Simulation summary

PdPtGe (100) (I-4m2, no. 119), thickness t = 4.0 Å by r2SCAN+SOC (remark: doubtful: it includes the strain energy of another functional's geometry) -> surface energy 1.31 J/m2
pyrite-type GeN2 (Pa-3), (110) surface, 6.6 Å film by r²SCAN -> work function 5.05 eV
Al8C3N4 (R-3m), H substituting for N (site 2 of 2), 1 in 12 by HSE12s -> density of states within about 0.4 eV of the Fermi level 0.062 states/eV per atom
CoNiCu5 (C2/c, no. 15) by MACE-MPA-0 (machine-learned potential) -> bulk modulus 145 GPa
In2AlN2As (100) (Imm2, no. 44), thickness t = 7.3 Å by SevenNet-0 (machine-learned potential) -> surface energy 0.56 J/m2
Am (I4/mmm, no. 139), point defect C_{i}⁰, 32 atoms/cell by PBEsol -> largest shift of a host atom 0.154 Å
Cu2Al3 (P-3m1, no. 164), point defect Pb_{Cu}, 1-in-12 replacement by r²SCAN -> lattice constant a 4.127 Å, lattice constant c 5.241 Å, mean distance from the doped site to its 11 nearest neighbours 3.003 Å, change in volume per atom 6.284 %
AgGeSiP3 (010) (Cm, no. 8), thickness t = 3.8 Å by WC -> ionization potential 5.23 eV
ordered Hf0.5Ti0.5NiGe2 (P4mm, no. 99), point defect Ti_{i}⁰, 32 atoms/cell by optB88-vdW -> density of states within about 0.4 eV of the Fermi level 0.652 states/eV per atom
Co3NiCu3 (100) (I4mm, no. 107), thickness t = 3.7 Å by r²SCAN -> magnetic moment 0.96 μB/atom
Ir (C2/m), neutral Ir vacancy (site 1 of 2), 27-atom cell, from the pure elements by r²SCAN -> formation energy 1.69 eV
TiCo2P2 (P-3m1, no. 164) by PBEsol -> density of states within about 0.2 eV of the Fermi level 0.738 states/eV per atom, shear modulus (Hill average) 86.91 GPa, Young's modulus (Hill average) 226.5 GPa, elastic constant C11 306.3 GPa, elastic constant C12 155.9 GPa, elastic constant C13 131.5 GPa
CaMg5Ag2 (Immm, no. 71) by HSE06 (remark: doubtful: it includes the strain energy of another functional's geometry) -> formation energy -0.13 eV/atom
ordered BeSnP0.5As1.5 (C2, no. 5), point defect S_{P}, 1-in-6 replacement by r²SCAN -> lattice constant a 12.43 Å, lattice constant b 5.573 Å, lattice constant c 5.575 Å, mean distance from the doped site to its 2 nearest neighbours 2.188 Å, change in volume per atom 0.077 %
TaMo3Se6Te2 (Cm, no. 8), point defect Va_{Se}⁰ (site 3 of 6), 24-atom cell, μ_i = μ_i(pure element) by r²SCAN (remark: doubtful: it includes the strain energy of another functional's geometry) -> formation energy 2.76 eV
HfGe (Fm-3m, no. 225), point defect Si_{Ge}, 1-in-16 replacement by N12 -> density of states within about 0.4 eV of the Fermi level 0.275 states/eV per atom
ordered W1.5Mo1.5Al (10-10) (R32, no. 155), thickness t = 10.1 Å by HSE06 -> density of states within about 0.2 eV of the Fermi level 0.461 states/eV per atom
Cu2HgSnS2Se2 (P1, no. 1) by GAM -> formation energy -0.16 eV/atom
HfTiN2 (I41/amd), (001) surface, 6.5 Å film by LDA -> density of states within about 0.2 eV of the Fermi level 0.412 states/eV per atom
NbAu4 (I4/m), (110) surface, 4.5 Å film by PBEsol+DMFT -> largest lasting moment of a d shell in the paramagnet 0.769 μB, largest instantaneous moment of a d shell 1.954 μB, mass enhancement of the quasiparticles 1.487
La2Ag4ZnAl3 (C222), Ge substituting for Al (4-fold site), 1 in 9 by PBEsol -> substitution energy -0.33 eV
Hf5TiC6 (P-3m1), Sc substituting for Hf (site 3 of 3), 1 in 20 by r²SCAN -> density of states within about 0.4 eV of the Fermi level 0.141 states/eV per atom
Ca2Pd2Bi (100) (P4/mbm, no. 127), thickness t = 11.6 Å by rev-vdW-DF2 (remark: doubtful: it includes the strain energy of another functional's geometry) -> surface energy 0.96 J/m2
Zr2TiRh3 (Immm) by PET-OMat-S (machine-learned potential) -> bulk modulus 165 GPa